Computed values

Ge(110), each top Ge atom capped by one H, after adsorption of 0.7 HF nm⁻², surface area of 1.36 nm² per cell / r2SCAN+rVV10 (remark: a rebuilt layer, which a real surface needn't reach; from a provisional projection) / mean ICOHP of the intact back bonds to Ge before the modification (surface Ge bonded to 1 F of the added atoms): -5.32 eV / mean ICOHP of the intact back bonds to Ge after the modification (surface Ge bonded to 1 F of the added atoms): -5.35 eV
GeO2(110) (rutile, initially clean) + 0.9 HCl(ads) per nm², surface area of 1.07 nm² per cell / r2SCAN+rVV10 (remark: from a provisional projection; sensitive to the slab's thickness) / mean ICOHP of the intact back bonds to Ge before the modification (surface O bonded to 1 H of the added atoms): -7.64 eV / mean ICOHP of the intact back bonds to Ge after the modification (surface O bonded to 1 H of the added atoms): -5.20 eV